Calculated properties

r²SCAN+rVV10 run on hydroxylated α-cristobalite SiO₂(101) (single silanols, 4.9 OH/nm²), band of the Si-O stretch of OH bonded to Ru and Si (mixed with the bend of CH bonded to two C and Ru; one mode per cell) at the reacting site after the step O-H* + RuCp2 → O-Ru(C5H5)* + CpH, simulation cell of 1.6 nm² (remark: such values missed their lab check in r2SCAN+rVV10; the product may have lower forms) finished: band position (harmonic approximation) = 864 1/cm